DFT results

Task: estimate the r²SCAN+rVV10 result for Ca2LaSe3 [No. 164].
Answer: 11 component of the elastic stiffness tensor in Voigt notation 106 GPa, 12 component of the elastic stiffness tensor in Voigt notation 30.5 GPa, 13 component of the elastic stiffness tensor in Voigt notation 43.1 GPa, 33 component of the elastic stiffness tensor in Voigt notation 96.4 GPa, 44 component of the elastic stiffness tensor in Voigt notation 50.5 GPa and 14 component of the elastic stiffness tensor in Voigt notation 17.4 GPa

Task: estimate the r²SCAN result for ScIr2Al [No. 225].
Answer: volume-specific absorption cross-section σ_abs/V of a small sphere in H₂O (400–700 nm) 17 μm²/μm³ and volume-specific absorption cross-section σ_abs/V of a small sphere in H₂O (700–1350 nm) 3.3 μm²/μm³

Task: estimate the r²SCAN result for PdAg4Au4 [No. 139] (remark: metallic, and in good metals electrons carry most of the heat).
Answer: bulk modulus divided by modulus of rigidity 4.40, speed of longitudinal sound waves 3.46 km/s, transverse sound velocity 1.45 km/s, Debye velocity 1.64 km/s, Debye temperature (ΘD) 189 K and glass limit of κ_lat 0.53 W/mK

Task: estimate the r²SCAN result for Sr12Au5N2 [C2/m].
Answer: electric field gradient Vzz at N -0.45 ×10²¹ V/m², ηQ(N) 0.49, abs(CQ) for N 0.224 MHz and highest zero-field quadrupole resonance frequency of the N nuclei 0.196 MHz

Task: estimate the r²SCAN+rVV10 result for Ag2PbAuCl8 [No. 10].
Answer: average volume per atom 26.3 Å³/atom

Task: estimate the r²SCAN result for V3Cr2Ga [No. 123].
Answer: real part of the dielectric function at 633 nm 15 and optical dielectric constant (imaginary part, 633 nm) 24

Q: What does r²SCAN+rVV10 give for BiIn2AlS6 [No. 15]?
A: The electric field gradient Vzz at Bi is 9.38 ×10²¹ V/m², the ηQ(Bi) is 0.86, the abs(CQ) for Bi is 95.7 MHz, the highest zero-field quadrupole resonance frequency of the Bi nuclei is 14.9 MHz, the electric field gradient Vzz at In is -10.8 ×10²¹ V/m² and the ηQ(In) is 0.61.

Task: estimate the r²SCAN+rVV10 result for Cs2AgAuCl6 [No. 225].
Answer: reflectance trough wavelength 410 nm and minimum reflectance of the dip 2 %

Q: What does r²SCAN give for quaternary Heusler TaFeCoAl?
A: The tantalum 5d occupation number per atom is 4.1, the EF-referenced center of mass of the occupied Ta 5d partial DOS is -3.16 eV, the iron 3d occupation number per atom is 7.0, the EF-referenced center of mass of the occupied Fe 3d partial DOS is -1.98 eV, the cobalt 3d occupation number per atom is 7.8 and the EF-referenced center of mass of the occupied Co 3d partial DOS is -2.61 eV.

Q: What does r²SCAN + SOC give for hexagonal antiperovskite Ba3SbN?
A: The r²SCAN bandgap including SOC is 0.98 eV.

Task: estimate the r²SCAN+rVV10 shifted to the HSE06 gap result for C16H22N4NiO10S2 [No. 2].
Answer: RI at 589 nm (vibration direction 53° from b) 1.64, principal index of refraction at λ = 589 nm with vibration direction 32° from c 1.79 and 589 nm refractive index along an indicatrix axis inclined at 29° to a 1.83

Task: estimate the HSE06 result for Cs2AgNbO4 [No. 82].
Answer: computed smallest direct gap 4.72 eV and computed Eg (with SOC) 3.94 eV

Task: estimate the r²SCAN result for TmCo3B2 [No. 191].
Answer: Curie–Weiss temperature excluding 4f moments 77 K

Task: estimate the r²SCAN result for RhCu8 [No. 139].
Answer: (ρλ)_max (worst transport axis) 9.66 ×10⁻¹⁶ Ω m²

Q: What does r²SCAN+rVV10 give for KErSe2 [R-3m]?
A: The average electron effective mass is 0.51 m₀.

Q: What does r²SCAN give for KEuW2O8 [No. 15]?
A: The electric field gradient Vzz at K is 0.63 ×10²¹ V/m², the ηQ(K) is 0.60, the abs(CQ) for K is 0.916 MHz, the highest zero-field quadrupole resonance frequency of the K nuclei is 0.484 MHz, the electric field gradient Vzz at W is 31.4 ×10²¹ V/m² and the ηQ(W) is 0.76.

Task: estimate the r²SCAN result for MnFePt2 [No. 123].
Answer: average volume per atom 14.3 Å³/atom

Task: estimate the r²SCAN result for Sc4PtSnO [No. 63].
Answer: tin 5p occupation number per atom 3.5, EF-referenced center of mass of the occupied Sn 5p partial DOS -2.31 eV, oxygen 2p occupation number per atom 4.9 and EF-referenced center of mass of the occupied O 2p partial DOS -6.43 eV

Q: What does r²SCAN+rVV10 give for TlPuCl6 [No. 148]?
A: The E_form is -1.64 eV atom⁻¹.

Task: estimate the r²SCAN result for NiPtP [No. 11].
Answer: partial DOS of Ni 3d states at EF per eV and Ni atom 0.43, partial DOS of Pt 5d states at EF per eV and Pt atom 0.17 and partial DOS of P 3p states at EF per eV and P atom 0.25

Q: What does r²SCAN give for GdNi9In2 [No. 127]?
A: The E_form is -0.21 eV atom⁻¹.

Q: What does r²SCAN give for CaPd2Sb2 [No. 139]?
A: The volume-specific absorption cross-section σ_abs/V of a small sphere in H₂O (400–700 nm) is 19 μm²/μm³ and the volume-specific absorption cross-section σ_abs/V of a small sphere in H₂O (700–1350 nm) is 10 μm²/μm³.

Q: What does r²SCAN give for ZrSe [No. 62]?
A: The reflectivity for light of wavelength 450 nm is 40 %, the reflectivity for light of wavelength 550 nm is 44 %, the reflectivity for light of wavelength 633 nm is 45 % and the reflectivity for light of wavelength 650 nm is 45 %.

Q: What does r²SCAN give for MgGa4Al [No. 191]?
A: The average volume of magnesium atoms by Bader partitioning is 6.5 Å^3, the average volume of gallium atoms by Bader partitioning is 20.6 Å^3 and the average volume of aluminum atoms by Bader partitioning is 16.7 Å^3.